First-principles data

Within r²SCAN, hexagonal Al3Ca (11-20) [P6_3/mmc, #194] is found to have a γ_surf of 0.83 J/m2.
orthorhombic GaRu4Sc5 (010) [Cmmm, #65] was studied in r²SCAN, where its γ_surf equals 1.58 J/m2.
trigonal SnThAsN [P-3m1, #164] (without spin polarization) was studied in r²SCAN+rVV10, where its volume per atom equals 22.4 Å³ per atom.
Within r²SCAN+rVV10, tetragonal Cr4Sr2KP4 [I4mm, #107] is found to have a formation energy per atom of -0.70 eV per atom.
triclinic ZnMg3Na4H12 [P-1, #2] was studied in r²SCAN, where its ionisation energy of a hydrogen-like donor equals 36.51 meV, its effective Bohr radius of a hydrogenic donor equals 13.9 angstrom and its static permittivity ε_s in the screened Coulomb potential of a point charge equals 14.1.
Within HSE06, tetragonal CoLi2N [P4/mmm, #123] is found to have a theoretical energy gap of 1.45 eV.
Within r²SCAN, the (100) surface of CaGa2O4 [P21/c] is found to have an IP of 6.05 eV.
infinite-layer FeBaO2 was studied in r²SCAN+U, where its maximum local moment m_max equals 3.40 Bohr magnetons, its μ_0M equals 0.00 T and its energy change from FM to the most stable non-FM ordering equals -104 meV per magnetic atom.
Within r²SCAN, trigonal CaLi2O2 [P-3m1, #164] is found to have a volume per atom of 10.4 Å³ per atom.
Within r²SCAN, ZrZnAl6 [P4/mmm] is found to have a K_0 of 98 GPa.
The (100) surface of CdSiP2 [Pna21] was studied in r²SCAN+rVV10, where its γ_surf equals 0.85 J/m2.
Within r²SCAN, Sc5Pt26Te10 [I4] is found to have a theoretical density of 13.06 g/cm^3, a ΔE vs. competing phases of 16 meV/atom, an atomization energy per atom of 5.38 eV per atom and a DOS at E_F of 0.43 per eV per atom.